{"formula": "otherwise clean Ti(0001) slab with adsorbed Hf(N(CH3)2)4", "case": "coverage 0.84 per nm², intact", "xc": "rev-vdW-DF2", "remark": "the program warned about an electronic state; may include a change of the slab's magnetic state; at best metastable, as a reacted form is lower in r2SCAN+rVV10", "shortest bond from adsorbate Hf to surface Ti [Å]": 2.92}